Computed values

We ran r2SCAN on trigonal As3In6N2P (P3m1) and found that its V/N is 23.4 Å³ per atom.
When rhombohedral ordered Ga0.25Al0.75As0.25Sb0.75 (R3m) (+3% [1-100] uniaxial strain) is calculated with r2SCAN, the V/N is 28.1 Å³ per atom.